Calculated properties

formula; space group; case; method; remark; result; measured
t-NbLaO4; -; +3% uniaxial strain parallel to [001]; r2SCAN meta-GGA; -; average strain perpendicular to the loading direction -0.678 %; -
ZnNiLa2Si2; Pmm2, no. 25; -; r2SCAN meta-GGA; -; "mean density of states in a window of roughly ±0.2 eV centred on E_F 0.665 states/eV per atom; direction-averaged Drude plasma frequency 2.602 eV; orientation-averaged ρλ product 23.69 10⁻¹⁶ Ω m²"; -
Pb3Sn2Se2Te3; R3m, no. 160; -1.6% uniaxial strain parallel to [1-100]; DFT-LDA; -; average volume per atom 29 A^3/atom; -
Ni2CaSi2N; I4/mmm, no. 139; -; MACE-MPA-0 (machine-learned potential); -; incompressibility 85 GPa; -
Cs6OPo2; P-3m1, no. 164; -; r2SCAN meta-GGA; doubtful; harmonic mean of the directional hole effective masses 1.287 m_0; -
Ru7Nb; Cmm2, no. 35; -; GGA-PBEsol; -; incompressibility 319 GPa; -
CsN3; P4/mmm; -; r2SCAN meta-GGA; -; average volume per atom 23 A^3/atom; -
Al6Cu2RhPt3; I4mm, no. 107; ε_biax = -1% in the (001) plane; PET-OMat-S (machine-learned potential); -; "strain energy 1.137 meV atom⁻¹; mean in-plane normal stress in the tension-positive convention -1.244 GPa"; -
Al6Pt; C2/m, no. 12; -; r2SCAN meta-GGA; -; average distance from the Pt site to its 12 nearest neighbors 2.762 Å; -
reidite (ZrSiO4); I4_1/a, no. 88; at a pressure of 10 GPa; GGA-PBEsol; -; "lowest optical phonon frequency at Γ (imaginary shown as negative) 206.2 cm-1; one-third of the trace of the high-frequency dielectric tensor 4.566; long-wavelength refractive index n_∞ averaged over polarisation directions 2.137; linear birefringence (e-ray index minus o-ray index) -0.007"; ZrSiO4 (zircon, I41/amd) at ambient pressure: electronic permittivity 3.84 (at optical frequencies, approximate), refractive index 1.923 (at 589.3 nm, 293 K), size of the birefringence 0.059 (at 589 nm)
YZr3N4; Pm-3m; -; GGA-PBEsol; -; "mean density of states in a window of roughly ±0.2 eV centred on E_F 0.289 states/eV per atom; shear modulus (VRH average) 163.1 GPa; E_VRH 400.1 GPa; C11 520.9 GPa; C12 105.3 GPa; C44 138.6 GPa"; -
ZnMg3S2Te2; C2, no. 5; -; MACE-MPA-0 (machine-learned potential); -; "shear modulus (VRH average) 17.19 GPa; E_VRH 45.72 GPa; ω_max(Γ) of the simulation cell 301.6 cm-1; ΔH_mix relative to Mg2STe (I-42d) and Zn2STe (I-42d) 6.842 meV atom⁻¹; isotropic Poisson ratio (VRH) 0.330; longitudinal sound velocity v_l (polycrystalline) 4.427 km/s"; -
Mo3WS8; P-6m2, no. 187; -; r2SCAN meta-GGA; doubtful: it includes the strain energy of another functional's geometry; E_f -1.0 eV/atom; -
Na2BaSrP2; P-4m2; -; N12; -; theoretical band gap 1.1 eV; -
Ga3AlPBi3; Pmm2, no. 25; -; GGA-PBEsol; -; average volume per atom 28 A^3/atom; -
Sr2BeAs2; Cmc21; -; PET-OMat-S (machine-learned potential); -; incompressibility 40 GPa; -
BiLi2SbTe4; P2/m, no. 10; -; GGA-PBEsol; -; conduction-band effective mass 0.15 m_0; -
Zn2HgCdS4; R3m, no. 160; -; r2SCAN meta-GGA; -; average volume per atom 22 A^3/atom; -
In3PAs2; Pmm2; -; r2SCAN meta-GGA; -; E_f -0.4 eV/atom; -
HgCdSe2; P3m1, no. 156; m/n superlattice, m = 3, n = 3; r2SCAN meta-GGA; -; average volume per atom 29 A^3/atom; -
Pb3ZnS2Se2; Pmm2, no. 25; -; r2SCAN meta-GGA; -; E_f -0.6 eV/atom; -
Ni2Pt2W; C2/m, no. 12; -; SevenNet-0 (machine-learned potential); doubtful: it relaxed to a cell whose proportions differ from the given one's by over 8%; E_f -0.3 eV/atom; -
HgCd3MgTe5; R3m, no. 160; -; r2SCAN0; -; theoretical band gap 1.9 eV; -
WOF3; Cmcm, no. 63; ε_biax = +1.6% in the (100) plane; r2SCAN+rVV10; -; "mean density of states in a window of roughly ±0.2 eV centred on E_F 0.751 states/eV per atom; strain energy 8.391 meV atom⁻¹; mean in-plane normal stress in the tension-positive convention 6.617 GPa"; -